DFT results

Q: What does r2SCAN+U, with HSE06's ε∞ give for FeTaO4 (I41md)?
A: The maximum electromechanical coupling coefficient k_t² is 0.2 %, the maximum longitudinal piezoelectric voltage coefficient is 4.5 mV m/N, the maximum piezoelectric energy-harvesting FOM (e31,f)²/(ε_0ε_r) is 0.0 GPa and the largest squared coupling factor of the thickness-shear mode is 0.1 %.

Task: estimate the r2SCAN result for Ru8MnLi (No. 187).
Answer: formation energy 0.05 eV/atom

Task: estimate the r2SCAN result for Ir2Y5Si (No. 140).
Answer: cell volume per atom 24.0 Å3/atom

Q: What does r2SCAN+rVV10 give for RuSb4 (No. 14)?
A: The elastic shear modulus is 23 GPa and the tensile modulus is 62 GPa.